Within perturbation theory for the dielectric response (r²SCAN), Lu₅Bi₃S₁₂ (P2₁/m) is found to have an electronic dielectric constant used for the polaron calculation of 7.16.